Computed values

amorphous WO3, reaction W-O + H2O → W-OH + H-O of one molecule with one W-O bond, at one 1.83 Å bond picked as typical, with the attacked W bonded to 6 O, and the leaving O to 2 W at an angle of 112° to the bond, before the molecule comes
functional: r2SCAN+rVV10
remark: a learned potential made the glass; its cells are open ones, with large voids
Bader effective charge of the W being attacked: 2.98 e
net atomic charge of the leaving O from Bader analysis: -1.06 e